DFT results

Task: estimate the PBEsol result for cubic La3YN4 (space group Pm-3m, No. 221) (remark: doubtful: it includes the strain energy of another functional's geometry).
Answer: energy relative to the composition-weighted average of LaN and YN in their Fm-3m forms 59.63 meV atom⁻¹